DFT results

Q: What does DFT-PBEsol give for Y3Sc2GaN6 (Pmm2) (remark: doubtful: the gap is so narrow that the bands may be inverted)?
A: The conduction-band effective mass is 0.18 m0.

Task: estimate the SG4 result for wolframite-type TaGaO4 (P2/c, monoclinic).
Answer: conduction-band effective mass 0.90 m0

Q: What does r²SCAN+D4 give for ordered As2Te1.5S1.5 (Cm, monoclinic) (ε_biax = +1.2% in the (001) plane) (remark: doubtful)?
A: The conduction-band effective mass is 0.28 m0.

Task: estimate the SCAN+rVV10 result for ordered Sn0.5Si0.5O2 (P312, trigonal).
Answer: conduction-band effective mass 0.61 m0

Q: What does HSE06+D3(BJ) give for C6H13ClN2 (Cmc21, orthorhombic) (at a pressure of 3 GPa)?
A: The conduction-band effective mass is 1.06 m0.

Q: What does DFT-PBEsol give for HfRb2ClBr5 (I4mm, tetragonal) (remark: doubtful)?
A: The conduction-band effective mass is 1.20 m0.

Task: estimate the DFT-PBEsol result for Rb2CaZn2S4 (C2/m).
Answer: conduction-band effective mass 0.27 m0

Q: What does DFT-PBEsol give for AgBC4P4 (P-43m, cubic)?
A: The conduction-band effective mass is 1.81 m0.

Task: estimate the DFT-HSE06 result for YGeTaO6 (P312, trigonal).
Answer: conduction-band effective mass 0.65 m0

Q: What does DFT-HSE06 give for HfPbS3 (R3c, rhombohedral) (ε_biax = -2.4% in the (0001) plane)?
A: The conduction-band effective mass is 0.39 m0.

Q: What does DFT-r2SCAN give for TiHfSr3O7 (I4mm, tetragonal)?
A: The conduction-band effective mass is 0.72 m0.

Q: What does r²SCAN+rVV10 give for C5FeSe5 (C2/c, monoclinic) (ε_biax = -1% in the (100) plane)?
A: The conduction-band effective mass is 3.15 m0.